{"compound": "vacuum-separated ZrO2 (110) slab containing 6 cation planes and constructed from the tetragonal structure (space group P42/nmc)", "system": "indexed on a 3.6 × 3.6 × 5.2 Å cell, with 1 × (O added as a peroxide) on each face per 26 Å² cell", "method": "r²SCAN on r²SCAN+rVV10 geometries", "remark": "not checked against measurements", "bulk energy difference ΔE, parent phase minus monoclinic (P21/c) phase [meV per cation]": 79.8}
{"compound": "β-Si3N4", "space_group": "P63/m", "system": "interstitial Rh, net spin 1 μB at charge -2 and 0 μB at charge -3", "method": "r2SCAN", "remark": "one charge is never the lowest (negative U); the same atoms are lower as another defect; such barriers missed their lab check, and real ones can be far lower", "classical e⁻ capture barrier (CCD curve crossing, q_initial = -2) [eV]": 0.00, "Marcus activation energy for electron capture by the defect in charge state -2 [eV]": 0.01, "Marcus barrier for hole capture in charge state -3 [eV]": 1.73}
{"compound": "non-crystalline In–Ga–Zn oxide with [In]:[Ga]:[Zn] = 2:2:1", "system": "In atom (bonded to 5 O; 3.12 Å from the defect) at interstitial H (charge -1; as H on metal; nearest metals In at 1.7 Å, In at 3.1 Å, In at 3.2 Å, Ga at 3.4 Å and Ga at 3.5 Å)", "method": "r2SCAN", "remark": "such values missed their lab check, which had only other elements; a learned potential made the glass; usually not the lowest form at this charge; includes a lasting rearrangement of the glass", "indium-115 quadrupolar coupling C_Q [MHz]": -246, "asymmetry parameter η of the electric field gradient tensor": 0.56}
{"compound": "rearranged hydroxylated hexagonal La2O3(0001) surface with OH groups, after substitution of F for 5.0 OH per nm²", "system": "reaction OH(surface) + HF(g) → F(surface) + H2O(g), 1.20 nm² cell", "method": "RPBE//r²SCAN+rVV10", "remark": "not checked against measurements", "mean energy change of the reaction on going from zero to this coverage [eV]": -0.90, "mean differential reaction energy over the coverage step from 2.5 per nm² to this coverage [eV]": -0.86}
{"compound": "initially bare amorphous InGaZnO4, after adsorbing 7.7 HBr per nm²", "system": "1.16 nm² cell", "method": "r²SCAN+rVV10", "remark": "a rebuilt layer, which a real surface needn't reach; one patch of a glass that a learned potential made", "pre-modification mean Bader charge, lifted surface Zn bonded to 3 added Br [e]": 1.28, "average Bader charge after modification on lifted surface Zn bonded to 3 added Br [e]": 1.12, "d_avg of uncleaved zinc–oxygen back bonds before the surface is modified (surface Zn subsequently raised and coordinated by 3 added Br) [Å]": 1.822, "mean bond length after surface treatment for the retained back bonds to oxygen of a lifted surface zinc atom binding 3 added Br [Å]": 1.909}
{"compound": "aqueous half-reaction [VOCl2(H2O)3] + H⁺ + e⁻ ⇌ [VCl2(OH)(H2O)3]", "method": "r²SCAN-D4/SMD//B3LYP-D4 with 12 explicit outer waters", "remark": "the method's mean absolute error on like measurements is 0.30 V", "standard reduction potential E° versus the standard hydrogen electrode [V]": 0.05}
{"compound": "p(2×2) asymmetric-dimer phase of bare Si(100)", "system": "band of the antisymmetric deformation of CH3 bonded to C (mixed with the antisymmetric deformation of CH3 bonded to N; scissor of CH2 bonded to C and N; 8 modes per cell) at the reacting site after the step Hf(NEtMe)4 → Hf(NEtMe)3* + NEtMe*, 1.2 nm² cell", "method": "PBEsol", "remark": "the product may have lower forms", "intensity-weighted average harmonic wavenumber [cm⁻¹]": 1415}
{"compound": "non-crystalline In–Ga–Zn oxide with [In]:[Ga]:[Zn] = 1:1:2", "system": "O atom (bonded to 1 Ga and 3 Zn at 1.95 to 2.01 Å), defect-free, quenched sample 1", "method": "r²SCAN with semicore states", "remark": "such values missed their lab check; a learned potential made the glass", "¹⁷O quadrupolar coupling constant C_Q [MHz]": 2.40}
{"compound": "nitrogen incorporated interstitially at the boundary between (113) twins in the C54 phase of TiSi2", "system": "2.79 solute atoms per nm², with a the shortest axis and c the longest", "method": "r2SCAN", "minimum N-Si distance [Å]": 1.81, "minimum N-Ti distance [Å]": 2.01, "net atomic charge of the N solute from Bader analysis [e]": -2.07, "solute-induced expansion normal to the boundary (relative to the clean boundary) [Å]": 0.11}
{"compound": "sphalerite-type AlN with Ca and Ti occupying 12.5% and 12.5% of the cation sublattice, respectively", "system": "stress-free, one quasi-random Al36Ca6Ti6N48 cell", "method": "PBEsol", "remark": "not checked against measurements", "E − Ewz [meV per formula unit]": 55.1}
{"compound": "the gas-phase abstraction SiBr4 + H → SiBr3 + HBr", "method": "ωB97X-D3(BJ)", "length of the new hydrogen–bromine bond in the second reaction product [Å]": 1.42, "BO_Mayer(H–Br) of the new bond in product 2": 0.99}
{"compound": "gaseous SiMe2(nBu)", "system": "name: butyldimethylsilicon", "method": "ωB97M-V//ωB97X-D3(BJ)", "Si 3p character of the excess-electron orbital in the relaxed anion [%]": 60, "Si 3s character of the excess-electron orbital in the relaxed anion [%]": 18, "H 1s character of the excess-electron orbital in the relaxed anion [%]": 9, "C 2p character of the excess-electron orbital in the relaxed anion [%]": 6, "r_rms (added-electron orbital, anion at its optimized geometry) [Å]": 2.0}
{"compound": "gaseous AlMe2(nBu)", "system": "name: butyldimethylaluminium", "method": "CCSD(T)//ωB97X-D3(BJ)", "remark": "not checked against measurements; the ion is at best metastable", "AEA [eV]": 0.04, "vertical detachment energy of the anion [eV]": 0.74}
{"compound": "Rb3Cu8Se6", "space_group": "C2/m", "system": "r2SCAN structure, axes b < c < a", "method": "LAK + Boltzmann transport with a constant mean free path", "remark": "the same calculation in r2SCAN missed its lab check; so anisotropic that a polycrystal's value can lie far from the mean", "ordinary Hall effect (OHE) coefficient averaged over orientations at 295 K (weak field, negative for electrons) [×10⁻¹⁰ m³/C]": 5.94}
{"compound": "polar orthorhombic (Pca21) ZrO2 with La on 12.5% of the cation sites and Nb on 12.5% of the cation sites", "system": "stress-free, one quasi-random Zr24La4Nb4O64 cell, uniform polarization reversal through the tetragonal structure", "method": "LDA", "remark": "not checked against measurements; the polar phase is strongly distorted", "polarization switching barrier [meV per formula unit]": 8.4, "energy of the switched state referenced to the as-built state, dopants staying on the same sites [meV per formula unit]": -5.0, "Psp (half the switching charge along c) [μC/cm2]": 45.3}
{"compound": "baddeleyite-type HfO2", "system": "Ca-on-Hf substitution, net spin 0 μB at charge 0 and 1 μB at charge -1, in a metastable form at charge -1", "method": "DD-r²SCAN", "remark": "one charge is never the lowest (negative U)", "(0/-) charge transition level above the VBM [eV]": 1.81, "(0/-) charge transition level below the CBM [eV]": 4.77}
{"compound": "RuO(OH) adsorbed on the Ru(0001) surface", "method": "rev-vdW-DF2", "d_min(Ru_ads-Ru_surf) [Å]": 2.35, "shortest adsorbate-to-substrate O–Ru bond distance [Å]": 1.96, "maximum Ru-O bond length within the adsorbate [Å]": 2.06, "length of the O–H bond in the adsorbed state [Å]": 0.98}
{"compound": "monoclinic WAs2 (tungsten arsenide)", "space_group": "C2/m, monoclinic", "system": "r2SCAN structure, axes b < c < a", "method": "PBEsol + Boltzmann transport with a constant mean free path", "remark": "the same calculation in r2SCAN missed its lab check; a component's sign depends on the scattering that is assumed; so anisotropic that a polycrystal's value can lie far from the mean", "ordinary Hall effect (OHE) coefficient averaged over orientations at 295 K (weak field, negative for electrons) [×10⁻¹⁰ m³/C]": -1.84}
{"compound": "o-phase HfO2(100) on an amorphous Al2O3 layer", "system": "model's 57 O atoms bonded to three Al in the amorphous Al2O3 in a stack", "method": "PBEsol on HSE06 geometries", "remark": "atoms' shifts narrowly missed their lab check; one small model of the interface; the band offset between the layers probably has the wrong sign", "mean initial-state O 1s binding-energy shift (relative to the mean line inside the orthorhombic HfO2) [eV]": -0.24, "lowest initial-state O 1s binding-energy shift (relative to the mean line inside the orthorhombic HfO2) [eV]": -1.04, "highest initial-state O 1s binding-energy shift (relative to the mean line inside the orthorhombic HfO2) [eV]": 0.70}
{"compound": "the reaction Rh(CH2CHCHCH2)* + O* → Rh(CH2CHCHCH)* + OH* on Rh(111)", "method": "RPBE//rev-vdW-DF2", "remark": "this method puts whole depositions too far uphill", "ΔEr (each adsorbed species calculated separately) [eV]": 0.40}
{"compound": "amorphous ternary oxide containing indium and gallium in a mole ratio of 1 to 5", "system": "O atom (bonded to 3 Ga; 3.00 Å from the defect) at an O vacancy holding one H (charge +1; as H on metal; the missing O was bonded to 1 In and 2 Ga; nearest metals Ga at 1.8 Å, In at 2.2 Å, Ga at 2.3 Å, Ga at 3.4 Å and Ga at 3.7 Å)", "method": "LAK on r²SCAN geometries", "remark": "such values missed their lab check; a learned potential made the glass", "¹⁷O quadrupolar coupling constant C_Q [MHz]": 4.80}
{"compound": "O(2×1)/Mo(110) with threefold-hollow adsorption at θ_O = 0.5", "system": "surface Mo atom (bonded to H, O and 10 Mo; 1.1 Å below the adsorbate-free surface's top heavy atom) beside intact adsorbed SiHMe3, coverage 0.89 per nm²", "method": "PBEsol ΔSCF on r²SCAN+rVV10 geometries", "remark": "its lab check passed, but had no case like this; at best metastable, as a reacted form is lower", "binding energy of the Mo 3d5/2 photoemission line (zero at the Fermi level, calibrated using one measured line) [eV]": 228.04, "Mo 3d5/2 BE shift from the substrate signal [eV]": 0.15}
{"compound": "two-atom system of uncharged Ru and Cs in free space", "system": "lowest electronic state found, head-on collision, by centre-of-mass energy", "method": "scalar-relativistic CCSD(T)", "remark": "not checked against measurements", "r_min(E = 1000 eV) [Å]": 0.719, "r_min(E = 3000 eV) [Å]": 0.519}
{"compound": "ε1-Cu3Ge", "space_group": "Pmmn, orthorhombic", "system": "r2SCAN structure, axes a < c < b", "method": "r²SCAN+SOC", "ρλ along the a axis at constant λ [×10⁻¹⁶ Ω m²]": 8.61, "(ρ₀λ)_b, constant mean free path [×10⁻¹⁶ Ω m²]": 9.25, "ρ₀λ product along c (constant mean free path approximation) [×10⁻¹⁶ Ω m²]": 11.1, "resistivity times electron mean free path (same λ for all states, from the directional mean of the conductivity) [×10⁻¹⁶ Ω m²]": 9.56}
{"compound": "amorphous ternary oxide containing gallium and zinc in a mole ratio of 1 to 1", "system": "Zn atom (neighbours O at 1.92, 1.96, 2.00 and 2.16 Å; nearest metal Ga at 2.84 Å), defect-free, quenched sample 1", "method": "r²SCAN ΔSCF", "remark": "not checked against measurements; a learned potential made the glass", "Zn 2p BE shift vs. mean Zn BE of the defect-free film [eV]": 0.32}
{"compound": "gaseous MoBr", "system": "name: molybdenum monobromide", "method": "ωB97M-V//ωB97X-D3(BJ)", "Mo 5s character of the excess-electron orbital in the relaxed anion [%]": 48, "Mo 4d character of the excess-electron orbital in the relaxed anion [%]": 19, "Br 4p character of the excess-electron orbital in the relaxed anion [%]": 12, "fraction of the relaxed anion's excess-electron orbital outside the occupied free-atom shells [%]": 18, "r_rms (added-electron orbital, anion at its optimized geometry) [Å]": 2.4}
{"compound": "cubic InAs", "space_group": "F-43m, cubic", "system": "Ca-on-In substitution, with the pure elements as reservoirs", "method": "rev-vdW-DF2 with HSE06 band edges", "remark": "not checked against measurements", "E_form (EF at midgap) [eV]": -0.15, "thermodynamically stable charge state at EF = E_VBM + Eg/2 [e]": -1}
{"compound": "OH⁻ attack on a Si(OH)3-OSi(OH)3 cluster representing SiO2 with Si–O bond rupture in aqueous medium", "system": "no further explicit waters, etchant at 1 mol/L, associative path", "method": "ωB97M-V/C-PCM//B3LYP-D4", "remark": "this method missed its lab check; with so few waters the separated reactants lie too high, so the etchant seems too reactive", "Gibbs free energy of the reactant complex relative to the separated reactants at 25 °C [kJ mol⁻¹]": -91.3, "Gibbs free energy of the first transition state (Si-O bond formation and H transfer) relative to the separated reactants at 25 °C [kJ mol⁻¹]": -50.6, "Gibbs energy of the addition intermediate at 25 °C measured from the isolated reactants [kJ mol⁻¹]": -78.5, "ΔG(isolated reactants → transition state 2) for cleavage of the Si–O bond at 25 °C [kJ mol⁻¹]": -57.4, "free energy of the product complex with respect to the isolated reactants at 25 °C [kJ mol⁻¹]": -77.4}
{"compound": "wet-etch step in which aqueous F⁻ breaks the Ge-H bond of the germanium model cluster Ge(GeH3)(OH)2-H", "system": "3 further explicit waters, etchant at 1 mol/L, an alternative to the lowest path found, associative path", "method": "LC-ωPBE-D3(BJ)/SMD//B3LYP-D4", "remark": "this method missed its lab check; ωB97M-V's barriers for Ge and SiGe are far above those from measured etch rates", "activation free energy at 25 °C (largest rise from the reactants or any earlier minimum) [kJ mol⁻¹]": 157.9}
{"compound": "interstitial H in amorphous In-Ga-Zn oxide (In:Ga:Zn = 3:1:2)", "system": "mean over samples", "method": "HISS", "remark": "a learned potential made the glass; not checked against measurements; some of its traps are shallow in r2SCAN, and may ionise in a larger cell", "(+1/-1) charge transition level below the conduction band minimum, between the most stable site of each charge state [eV]": -0.55}
{"compound": "amorphous SiO2 with 4.1 OH groups/nm²", "system": "C atom (in a molecule with no bond to the surface; bonded to O and Co; one of 6 alike) of intact adsorbed dicobalt hexacarbonyl tert-butylacetylene, coverage 0.69 per nm²", "method": "r²SCAN on r²SCAN+rVV10 geometries", "remark": "one small patch, and a learned potential made the glass; the surface is metastable, as it has a lower form; less sure, as electrons probably drifted into a level that the hole pulls down", "Bader charge on core-ionised C, counting the hole's positive charge [e]": 0.44, "adsorbate Bader electron gain in the core-hole state (overstates charge transfer)": 0.05}
{"compound": "gaseous MoO(Me-amd)2⁺", "system": "doublet, cation of: bis(N,N'-dimethylacetamidinato)oxomolybdenum", "method": "ωB97X-D3(BJ)", "zero-point energy correction [eV]": 7.345}